Simulation summary

B3LYP-D4/C-PCM with no outer waters run on [Cu(C3H4N2)3]⁺(aq), trigonal planar, singlet, ligand bound by 3 ring N, protonated at ring N ×3; ligand, in any protonation state: imidazole finished: N–H bond length of the H with the most positive partial charge = 1.018 Å, E_ZPE = 574.8 kJ mol⁻¹, number of atoms directly bonded to the copper atom = 3
GGA-PBEsol run on orthorhombic NiSi (space group Pnma), Pd randomly substituted for Ni, 3.1 per 100 lattice sites, or 6% of the Ni sites finished: atomic RMSD from ideal lattice sites = 0.05 Å, max. principal strain vs. ideal crystal of equal volume, any cell, ±2 % points = 0.9 %
HSE run on interstitial O near the interface of HfO2/SiO2 on Si(001), 0.8 Å into the Si from interface 1, the upper (001) face of Si against SiO2, bonded to 2 Si at charge 0, bonded to 2 Si at charge -2 (remark: one site in one model; the defect moves or rebonds away from this site; not converged with the cell's size; its depth differs with its charge; this method missed its lab check; includes rebonding) finished: mass-weighted structural difference between the equilibrium geometries in charge states 0 and -2 = 22.8 amu^½ Å
BEEF-vdW on rev-vdW-DF2 geometries run on clean Ta(110), ordered monolayer of the phosphonic acid C11H25O4P (R-PO(OH)2 → RPO3H* + ½ H2, R = 11-hydroxyundecyl) (remark: this kind of calculation missed its lab check) finished: molecular areal density of lowest energy per molecule (candidates 3.72, 4.35 and 5.21) = 4.35 molecules/nm²
r²SCAN run on trigonal Ni2Al3 (space group P-3m1), Re in solid solution, rich limits set by the pure elements or spontaneous vacancies, ignoring other compounds (remark: this method missed its lab check) finished: equilibrium activation energy for diffusion by the Ni vacancy mechanism, relative to its most stable site (Ni-rich limit) = 5.20 eV, equilibrium activation energy Q for diffusion via Ni vacancies in the Al-rich limit, measured from its lowest-energy site = 2.78 eV
rev-vdW-DF2//r2SCAN+rVV10 run on otherwise adsorbate-free Si(001)-(2×1) slab containing rebonded SB steps, reaction Br* + H* → HBr(g) (recombinative desorption) at the two atoms of the upper terrace's last dimer (Si-Br and Ge-H), 4.73 nm² cell (remark: not checked against measurements; a structure isn't fully relaxed; the steps were kept buckled, though a level form with spins is lower in some methods) finished: reaction energy with products still adsorbed = 2.07 eV
RPBE//rev-vdW-DF2 run on reaction Ir(Me-amd)(CO)2* → Ir(Me-amd)(CO)* + CO* on Ir(111) precovered with 7.4 Si per nm², 1.61 nm² cell, Me-amd: N,N'-dimethylacetamidinate (remark: the surface itself rearranges; the barrier may be far too high, as the path may not begin at the reactant's lowest pose) finished: barrier height from the adsorbed reactant to the transition state = 1.62 eV
PBEsol at r2SCAN's lattice run on 4H-SiC, complex of a Cl atom occupying a C lattice site and an As atom occupying a Si lattice site, 4H polytype, charge -1, C1 but nearly Cs symmetry, atom: the defect's Cl, with 3 Si as neighbours finished: Einstein wavenumber ν̃_E in the stiffest direction with the remaining atoms held fixed = 302 cm-1
ωB97X-D3(BJ) run on gas-phase silyl-transfer TS leading from the reactants NbI5 and SiHCl3 to the products Nb(SiCl3)I4 and HI, singlet path finished: d(H–I) of the forming bond = 1.71 Å, H–I Mayer bond order (forming bond) = 0.63
ωB97M-V/SMD//B3LYP-D4 run on aqueous oxidation of the Ge-Si bond of Ge(OH)2-Si on an edge of a ten-atom cage cut from silicon and capped with H, as on a (100) face, with Si elsewhere (a cluster model of SiGe) by peracetic acid, 3 further explicit waters, etchant at 1 mol/L, multistep oxidation (remark: this method missed its lab check; the change with temperature is unreliable; ωB97M-V's barriers for Ge and SiGe are far above those from measured etch rates) finished: overall free-energy barrier ΔG‡ (80 °C, largest climb from the reactants or any earlier minimum) = 102.9 kJ mol⁻¹, log10 of the per-bond transition state theory rate in s⁻¹ at 80 °C in 1 M etchant = -2.4
HSE run on fluorite CaF2, complex of a F vacancy and a La atom occupying a Ca lattice site, in its lowest form at each charge (remark: the supercell may bias an open shell's anisotropy; not checked against measurements) finished: P_min (q = +1, E_F at VBM), lowest principal value of the elastic dipole tensor P_ij (P > 0 for expansion) = 4.6 eV, second-largest principal value of the elastic dipole tensor P_ij at q = +1 with the Fermi level at the valence band edge (positive sign for expansion) = 5.5 eV, highest principal component of the elastic dipole tensor, P_max (charge state +1, Fermi level at the valence band maximum, positive for expansion of the host) = 5.5 eV
rev-vdW-DF2 run on a bilayer of GaSe-type Ga2SeTe (Te-Ga-Ga-Se from the bottom) on ZrSe2 midway between AbC AccA and AbC BaaB stacking, sites lettered from the bottom, anions in capitals, strained to a common lattice (remark: not checked against measurements; rough, as the gap is nearly or fully closed) finished: Δφ (electrostatic potential in vacuum, above minus below) = 3.6 mV
rev-vdW-DF2 run on surface reaction N2O_ads → N2_ads + O_ads on Rh(111) with 3.0 × 10¹⁴ cm⁻² of preadsorbed PF3, 1.01 nm² cell finished: transition-state N–O bond length for the bond being broken = 1.43 Å, absolute value of the transition-state imaginary frequency, frozen slab = 199 cm-1, Bader charge on the adsorbate in the transition state (net) = -0.69 e, ZPE difference between transition state and initial state = -0.08 eV
GGA-PBEsol run on hydroxylated (101) face of α-cristobalite SiO2 with 4.9 OH nm⁻² present as single silanols, band of the antisymmetric C-H stretch of CH3 bonded to N (the lower in wavenumber of 2 such; 6 modes per cell) at the reacting site after the step O-Mo(NMe2)3* → O-MoH(NMe2)2* + MeN=CH2 (earlier: Mo(NMe2)4 binds at O-H and loses NMe2 as HNMe2), 1.6 nm² cell (remark: not checked against measurements; the product may have lower forms; rough, from few k-points) finished: in-plane infrared intensity I_x + I_y per cell = 390 km/mol
HSE run on MgO, complex of a Mg vacancy and a F atom occupying an O lattice site, charge +1, spin 1, about Cs symmetry, nucleus: O with 6 Mg at 2.06 to 2.14 Å, 2.94 Å from the atom with the most spin, mean of 3 alike (remark: HSE06, which gave the structure, may spread the hole too far) finished: atomic p spin population ρ_p (PAW sphere) = 0.026 electrons
B3LYP-D4/C-PCM run on first transition state in the aqueous oxidation of the Si-C bond of Si(OH)F2-CH3 (a cluster model of a low-k organosilicate) by H2O2, 3 further explicit waters, etchant at 1 mol/L, multistep oxidation; at this point: Si-O forms and H transfer finished: internuclear distance of the scissile Si–C bond to the leaving group = 1.857 Å, unsigned wavenumber of the imaginary mode = 479 cm-1, incipient Si–O bond length = 1.952 Å, entering group–reaction centre–leaving group angle = 87 deg
r2SCAN molecular dynamics run on Si2N2O, Si primary knock-on atom (PKA), sinoite structure, axes c < b < a, bonded to 3 N and 1 O, 200-atom cell at 0 K, kicked along [-1 -0.34 0.94], 36° from pointing at a bonded neighbour, on a line that passes 0.9 Å from the N atom 3.8 Å ahead, one trajectory after a recoil of 32.6 eV finished: distance between the recoiling atom and its original site 3.76 fs into the recoil = 0.54 Å, distance between the recoiling atom and its original site 5.31 fs into the recoil = 0.73 Å, distance between the recoiling atom and its original site 7.89 fs into the recoil = 1.01 Å, distance between the recoiling atom and its original site 10.9 fs into the recoil = 1.30 Å, distance between the recoiling atom and its original site 16.58 fs into the recoil = 1.80 Å, distance between the recoiling atom and its original site 24.26 fs into the recoil = 2.42 Å
LDA run on perovskite SrZrO3 with 1 La and 1 K for Sr per 8 formula units, lowest arrangement found, stress-free, space group Pm, pseudocubic axes a ≤ b ≤ c, single domain at 0 K and fixed strain (remark: the same calculation in r2SCAN+rVV10 missed its lab check; the cell is polar, so this may be a frozen ferroelectric's response) finished: isotropic average of the static dielectric tensor = 32.3, total (electronic + ionic) dielectric constant along a = 33.2, static ε_r along b = 34.1, ε_c(0) = 29.7
RPBE run on cubic Mo3Si (space group Pm-3n), Cr3Si-type structure, in shear on (001) along [010], other stresses relaxed (remark: past the first instability in r2SCAN) finished: true shear stress at a shear strain of 31.5% = 21.3 GPa, true shear stress at a shear strain of 35% = 21.5 GPa, true shear stress at a shear strain of 38.5% = 21.3 GPa, true shear stress at a shear strain of 42% = 20.5 GPa
r²SCAN run on Si, complex of interstitial Si and Bi on a lattice site, net spin 1 μB at charge +2 and 0 μB at charge +1, in a metastable form at charge +2 (remark: one charge is never the lowest (negative U); the pair isn't bound at some charges; one vibration describes it poorly; from an extrapolated curve; such values missed their lab check) finished: S (q = +1, from the q = +2 geometry) = 22
PBEsol on r2SCAN geometries run on substitutional Be on the Ti site in amorphous TiSi, mean over sites (remark: not checked against measurements; a learned potential made the glass) finished: energy of substitution with Be and Ti chemical potentials taken from the bulk elements = 1.75 eV
HSE06 on r2SCAN geometries run on InAlP2 (P-4m2) with 6.25% Te substitution for P (1.4×10²¹ cm⁻³), ordered alloy, periodic array of neutral dopants, at the undoped r2SCAN lattice, no spin-orbit coupling (remark: this method missed its lab check; the sampled k-points may miss some valleys) finished: optical mass m_opt with the donors replaced by host atoms and jellium at the same free-electron count = 0.430 m_0, unscreened ħω_p (undoped host, same electron count, jellium background) = 2.09 eV
RPBE//r2SCAN+rVV10 run on bulk solid phase of Al2O3 (space group R-3c), etch reaction 1/2 Al2O3(s) + 3 HCl(g) + CH3CN(g) → AlCl3(CH3CN)(g) + 1.5 H2O(g) (remark: only r2SCAN+rVV10 has a lab check's verdict) finished: total reaction energy per atom removed = -0.51 eV
r2SCAN with semicore states run on amorphous Ga-Zn oxide (Ga:Zn = 5:1), Ga atom (bonded to 5 O at 1.86 to 2.10 Å), defect-free, quenched sample 4 (remark: such values missed their lab check; a learned potential made the glass; the sign means little, as η is near 1) finished: ⁷¹Ga quadrupolar coupling constant C_Q = -9.1 MHz